DFT results

## hydrogenated amorphous silicon carbon nitride (SiCN:H) with 39 at.% H (model composition Si36N22C28H54), reaction Si-CH3 + NH3 → Si-NH2 + CH4 of one molecule with one Si-CH3 bond, 1.87 Å bond selected for a low-energy activated complex, first shell of 2 N and 2 C for the attacked Si, 3 H and 1 Si for the leaving C, Si–C–neighbor angles 109°, 110°, 114°
r²SCAN on r²SCAN+rVV10 geometries results
remark: not checked against measurements; the glass is a bond-switching model
energy of the pre-reaction complex relative to the gas-phase molecule and the bare glass: -0.06 eV

## p-OSG (SiCOH) with 2 CH3 per 3 Si (cell composition Si27C18O45H54), reaction Si-CH3 + H2 → Si-H + CH4 of one molecule with one Si-CH3 bond, 1.84 Å bond selected for a low-energy activated complex, first shell of 3 O and 1 C for the attacked Si, 3 H and 1 Si for the leaving C, Si–C–neighbor angles 110°, 111°, 111°
r²SCAN+rVV10 results
remark: not checked against measurements; the glass is a bond-switching model
energy of the pre-reaction complex relative to the gas-phase molecule and the bare glass: -0.05 eV